First-principles data

optB86b-vdW run on hexagonal SiGe (space group P6_3/mmc, no. 194) (remark: doubtful: it includes the strain energy of another functional's geometry) finished: energy per atom referenced to the Pm structure = 323.1 meV per atom
PBE run on K2TaNbO6 (space group Fm-3m) (remark: doubtful: it includes the strain energy of another functional's geometry) finished: energy per atom referenced to the Pm structure = 4.28 meV per atom